[DFT (PBEsol)] thortveitite (Sc2Si2O7) (C2/m), (110) surface, 10.1 Å film: specific surface energy = 0.95 J/m^2
[DFT (PBEsol)] wurtzite CdS (P6₃mc, No. 186), (101̄0) facet, 7.2 Å slab: specific surface energy = 0.38 J/m^2
[DFT (r2SCAN)] ordered CdS₀.₅Se₀.₂₅Te₀.₂₅ (Cm, No. 8), (010) facet, 8.6 Å slab: specific surface energy = 0.29 J/m^2
[PET-OMAD-S (machine-learned potential)] SnSi₂CGe₂ (Imm2, No. 44), (010) facet, 7.8 Å slab: specific surface energy = 1.08 J/m^2
[DFT-LDA] Pb₄SnS₅ (Immm, No. 71), (010) facet, 5.8 Å slab: specific surface energy = 0.24 J/m^2
[MACE-MPA-0 (machine-learned potential)] CaCO (I4mm, No. 107), (100) facet, 9.0 Å slab: specific surface energy = 0.89 J/m^2
[DFT (PBEsol)] ordered Mg₀.₅Cd₀.₅ScV (Cmmm, No. 65), (100) facet, 7.6 Å slab: specific surface energy = 1.43 J/m^2
[DFT (PBEsol)] PNbS4 (I-4), (100) surface, 14.1 Å film (remark: doubtful: the cells may differ in a second way, such as a distortion that only some of them made, so their differences needn't come from the stated change): specific surface energy = -0.06 J/m^2
[DFT (PBEsol)] TiHfCN (R3m, No. 160), (112̄0) facet, 9.4 Å slab: specific surface energy = 3.41 J/m^2
[MACE-MPA-0 (machine-learned potential)] CoAgCu (I4mm, No. 107), (110) facet, 7.4 Å slab: specific surface energy = 1.13 J/m^2
[DFT-LDA] ordered Sn₀.₅Si₀.₅O₂ (P4̄2₁m, No. 113), (100) facet, 9.1 Å slab (remark: doubtful: it includes the strain energy of another functional's geometry): specific surface energy = 1.41 J/m^2
[DFT (PBEsol)] MnCo2 (P-3m1), (0001) surface, 11.9 Å film (remark: doubtful): specific surface energy = 2.60 J/m^2